r²SCAN run on Ga substituting for Si near the SiO2/GaN interfaces on both polar faces, 3.5 Å inside the a-SiO2 layer, measured from interface 1 with the Ga-face (0001) of GaN, site bonded to 4 O atoms (remark: one site in one model; the same calculation in HSE06 missed its lab check) finished: thermodynamic charge-state transition energy (0/-1) from the valence band top of GaN = 0.14 eV